Computed values

formula & system & method & remark & defect transition level (+2/+1) above EV of GaN [eV] \\
\hline
Ge on Ga's site with added H near the interface of SiO2 on the polar faces of GaN & 3.2 Å into the GaN from interface 1, the Ga face, (0001), of GaN against SiO2 & r²SCAN & one site in one model; the same calculation in HSE06 missed its lab check & 1.75 \\